DFT results

Q: What does GGA-PBEsol give for interstitial Au in alpha-quartz SiO2 (P3221) (in the lowest form on its migration path) (remark: a rival form or path lies close; not checked against measurements)?
A: The lowest principal value of the elastic dipole (positive if it expands the crystal) (charge +1, Fermi level at the valence band top) is 2.1 eV, the middle principal value of the elastic dipole (positive if it expands the crystal) (charge +1, Fermi level at the valence band top) is 2.8 eV and the highest principal value of the elastic dipole (positive if it expands the crystal) (charge +1, Fermi level at the valence band top) is 5.4 eV.

Q: What does ωB97M-V/C-PCM//B3LYP-D4 give for the wet-etch step in which aqueous H2O2 breaks the Zr-O bond of the ZrO2 cluster model Zr(OH)2F-OZr(OH)3 while keeping its own O-O bond (3 additional explicit H₂O, etchant at 1 mol L⁻¹, path starting with binding of the new group at the metal center) (remark: this method missed its lab check; the change with temperature is unreliable; a lower path may exist; the metal has fewer neighbors than in many solids, so may react far more easily than its film; the metal may hold too few waters; ωB97M-V's barriers on metals are below measured ones; forms with a further bridge, which can be much lower, were left out)?
A: The log10 of the Eyring rate per bond in s⁻¹ (80 °C, 1 mol/L of etchant) is -5.1.

Task: estimate the ωB97M-V/SMD//B3LYP-D4 result for the aqueous cleavage of the Si-N bond of Si(NHSiH3)2F-NHSiH3 (a cluster model of silicon nitride) by HF with H3PO4 (3 further explicit waters, etchant at 1 mol/L, its parts already together, associative path) (remark: this method missed its lab check).
Answer: Gibbs energy of the reactant complex relative to the separated reactants (25 °C) 22.2 kJ/mol, Gibbs energy of the first transition state relative to the separated reactants (Si-F forms and H transfer, 25 °C) 41.6 kJ/mol, Gibbs energy of the first intermediate relative to the separated reactants (adduct, 25 °C) -11.4 kJ/mol, Gibbs energy of the second transition state relative to the separated reactants (2 H transfers, 25 °C) 10.1 kJ/mol, Gibbs energy of the second intermediate relative to the separated reactants (adduct, 25 °C) -1.8 kJ/mol and Gibbs energy of the third transition state relative to the separated reactants (Si-O forms, 25 °C) 9.9 kJ/mol

Task: estimate the r²SCAN+rVV10 result for the band of the Si-P stretch of PH2 bonded to Si (mixed with the motion of the slab's own bonds; one mode per cell) at the reacting site after the step PH3(g) → PH2* + H* (at the two atoms of one dimer (bare Si and bare Ge)) on (2×1) reconstruction of clean Si(001) (supercell cross-section 2.4 nm²) (remark: the product may have lower forms).
Answer: harmonic wavenumber 465 cm-1

Task: estimate the ωB97X-D3(BJ) result for gaseous TiCpMe2 (name: (cyclopentadienyl)dimethyltitanium).
Answer: Hirshfeld charge on the Ti atom 0.44 e, Hirshfeld charge on the cyclopentadienyl ligand -0.01 e, Hirshfeld charge on each methyl ligand -0.21 e, Hirshfeld spin population on the Ti atom 0.94, Hirshfeld spin population on the cyclopentadienyl ligand 0.06 and Hirshfeld spin population on each methyl ligand 0

Q: What does HSE06 on r²SCAN geometries give for an O atom (bonded to 2 In and 1 Ga; 3.21 Å from the defect) at interstitial H (charge -1; as a hydroxyl; nearest metals Ga at 2.5 Å, Zn at 2.5 Å, In at 2.6 Å, In at 2.6 Å and Zn at 3.3 Å) in InGaZnO4 quenched into the amorphous state at 3 K ps⁻¹ (remark: such values missed their lab check; a learned potential made the glass; it may ionize in a larger cell; metals trap two of the electrons, and in HSE06 such forms are almost never as stable as charge +1)?
A: The quadrupole coupling C_Q of ¹⁷O is 4.63 MHz.

Task: estimate the B2GP-PLYP-D3(BJ)//ωB97X-D3(BJ) result for gaseous ReOF3 (name: trifluorooxorhenium) (remark: not checked against measurements).
Answer: vertical ionization energy 10.15 eV, adiabatic ionization energy 9.53 eV, vertical electron affinity 1.95 eV, adiabatic electron affinity 2.98 eV and anion vertical detachment energy 3.46 eV

Task: estimate the one-shot HSE06 on r²SCAN+rVV10 orbitals and geometries result for a free-standing HfO2 slab (parent phase: monoclinic P21/c, orientation: (011), cation layers: 8) (biaxial strain ε = -1.5%, bare surfaces) (remark: this method missed its lab check; the k-mesh can miss a band edge).
Answer: ionisation energy (from the bulk band edge, mean of both faces) 7.99 eV